| formula | space group | case | functional | remark | result |
|---|---|---|---|---|---|
| Pt₃SSe₃Te₂ | P3m1, #156 | - | LDA | doubtful: it relaxed to a cell whose proportions differ from the given one's by over 8% | formation energy -0.39 eV per atom |
| Sc₃CoAl₃Ge₂ | P-62m, #189 | - | MACE-MPA-0 (machine-learned potential) | - | bulk modulus B 110 GPa |
| Ge₄C | R3m, #160 | - | PBEsol | - | atomic volume 18.3 Å^3/atom |
| Sc₂S₃ | C2/m, #12 | - | LDA | - | lowest zone-centre optic mode frequency (negative when imaginary) 83.89 cm^-1 |
| Mg₄Pt₃AuGa₂ | C2, #5 | - | PET-OMat-S (machine-learned potential) | - | atomic volume 18.2 Å^3/atom |
| Nb2CuCS2 | P3m1 | - | LDA | - | density of states within about 0.2 eV of the Fermi energy 0.279 states/eV per atom |
| Zn₃S₂Te | I-4m2, #119 | +1.2% biaxial strain parallel to (001) | LDA | - | atomic volume 21.2 Å^3/atom |
| Ba2CuZnO4 | P4/mmm | - | OFR2 | - | density of states within about 0.2 eV of the Fermi energy 0.088 states/eV per atom |
| Ca2CdO3 | Immm | - | r2SCAN | - | lowest zone-centre optic mode frequency (negative when imaginary) 122.2 cm^-1; mean clamped-ion dielectric constant 4.064; zero-frequency electronic refractive index (directional average) 2.016 |
| LuTaN2 | P63/mmc | - | HSE06 | - | arithmetic mean of the Voigt and Reuss shear moduli 202.0 GPa; VRH-averaged elastic modulus E 488.1 GPa; C11 541.9 GPa; C12 150.2 GPa; C13 137.9 GPa; C33 573.3 GPa |
| AlInGaBSb₄ | Pm, #6 | - | HSE06 | - | formation energy 0.02 eV per atom |
| AlGeS₂ | R-3m, #166 | lattice parameters set to AlSnS₂ values | r2SCAN | doubtful: the average over energy may be far from the value at the Fermi level itself, and can even change the other way | density of states within about 0.2 eV of the Fermi energy 0.334 states/eV per atom |
| InGa₂Al₃As₆ | Pmm2, #25 | - | PBEsol | - | calculated band gap 0.69 eV |
| Ta₅Mo | P4/mmm, #123 | - | PBEsol | - | atomic volume 17.2 Å^3/atom |
| Zr₂PN | P4/mmm, #123 | - | PBEsol | - | crystallographic density Dx 6.278 g cm⁻³; mean nearest-neighbor separation 2.468 Å; average distance between P and its 6 nearest neighbours 2.468 Å; average distance between N and its 6 nearest neighbours 2.468 Å |
| AgZn₅ | P-62m, #189 | - | MACE-MPA-0 (machine-learned potential) | - | formation energy -0.02 eV per atom |
| Al₇N₂P₅ | R3m, #160 | - | OFR2 | doubtful: it includes the strain energy of another functional's geometry | formation energy -0.66 eV per atom |
| GaAlN₂ | R-3m, #166 | pressurized to 12 GPa | PBEsol | - | atomic volume 8.5 Å^3/atom |
| RbCsAg₂Au₂P₂ | C2, #5 | - | HSE06 | - | calculated band gap 1.52 eV |
| CdSnAsSb | Cc, #9 | - | TM | - | calculated band gap 0.00 eV |
| Al2AsP | C222 | - | r2SCAN | - | hole effective mass (harmonic mean over directions) 0.317 m0 |
| KLi₂F₃ | Immm, #71 | - | HISS | - | atomic volume 11.5 Å^3/atom |
| Na₃H₂At | I4/mmm, #139 | - | r2SCAN+D3(BJ) | - | calculated band gap 3.78 eV |
| CaCu₂SiS₄ | I-42m, #121 | - | PBEsol+U+D4 | - | C13 65.07 GPa; C33 53.79 GPa; C44 25.87 GPa; VRH Poisson's ratio 0.390; isotropic aggregate VP 4.851 km s⁻¹; polycrystalline transverse sound velocity 2.062 km s⁻¹ |